| Formula | Case | Theory | Remark | Result |
|---|---|---|---|---|
| (2×2)-O/Ru(0001), 0.25 ML in hcp hollow sites | band of the antisymmetric N-C stretch of CH3 bonded to N (mixed with the rock of CH3 bonded to N; the higher in wavenumber of 2 such; 2 modes per cell) at the reacting site after the step Hf(NMe2)4 → Hf(NMe2)3* + NMe2*, 1.0 nm² cell | DFT (PBEsol) | the product may have lower forms | ⟨d⟩ of the stretching bonds 1.445 angstrom |
| amorphous Al2O3 with 7.2 OH/nm² | band of the Al-O stretch of OH bonded to Al (mixed with the antisymmetric Al-O stretch of OH bonded to three Al; the 3rd highest in wavenumber of 3 such; one mode per cell), 1.1 nm² cell | DFT (PBEsol) | one small patch, and a learned potential made the glass | ⟨d⟩ of the stretching bonds 1.814 angstrom |
| amorphous SiO2 with 4.1 OH/nm² | band of the O-C stretch of CH3 bonded to O (one mode per cell) at the reacting site after the step O-H* + SiMe3(OMe) → O-SiMe2(OMe)* + CH4, 1.5 nm² cell | r2SCAN+rVV10 | one small patch, and a learned potential made the glass; the product may have lower forms | ⟨d⟩ of the stretching bonds 1.434 angstrom; interatomic force constant along the bond axis, from the Cartesian Hessian 19.7 eV/Å²; proportion of the band due to the named motion 62 % |
| clean Mo(110) surface | band of the antisymmetric C-H stretch of CH3 bonded to three Mo (one mode per cell) at the reacting site after the step OMe* → O* + CH3* (earlier: OMe is adsorbed alone), 1.1 nm² cell | r2SCAN+rVV10 | the product may have lower forms | ⟨d⟩ of the stretching bonds 1.126 angstrom; interatomic force constant along the bond axis, from the Cartesian Hessian 22.5 eV/Å² |